Calculated properties

| crystal | system | functional | remark | O K-edge absorption cross section at the 1st of 2 peaks [Mb] | oxygen K-edge photoabsorption cross section at peak 2 of 2 [Mb] |
|---|---|---|---|---|---|
| amorphous InGaZnO4 | O atom (of a hydroxyl; neighbours Zn at 2.03 Å (which has 4 O), In at 2.19 Å (5 O), Zn at 2.42 Å (5 O); H at 0.977 Å; 0.98 Å from the defect) at interstitial H (charge +1; as a hydroxyl; nearest metals Ga at 2.3 Å, Zn at 2.5 Å, Zn at 2.5 Å, In at 2.6 Å and Zn at 2.7 Å), 1 eV broadening, energy scale calibrated to ZnO's measured peak | LAK with a full core hole on r2SCAN geometries | not checked against measurements; a learned potential made the glass | 1.34 | 0.88 |